Computed values

HI adsorbed on Mo(110) | rev-vdW-DF2 (remark: some starts fell apart, so it may be short-lived) | shortest I–Mo bond length between adsorbate and surface: 2.81 Å | d_I–H of the adsorbed species: 1.73 Å
EtI adsorbed on bare β-Mo2N(001), coverage 0.69 per nm², intact | vdW-DF2 (remark: the surface is metastable, as it has a lower form; at best metastable, as a reacted form is lower in r2SCAN+rVV10) | shortest bond from adsorbate I to surface Mo: 2.92 Å
surface-bound SiHI2 on silicon-terminated Mo3Si(110) | rev-vdW-DF2 (remark: some starts fell apart, so it may be short-lived) | shortest I–Mo bond length between adsorbate and surface: 2.98 Å | shortest Si–Mo bond length between adsorbate and surface: 2.46 Å | d_I–Si of the adsorbed species: 2.66 Å | d_Si–H of the adsorbed species: 1.51 Å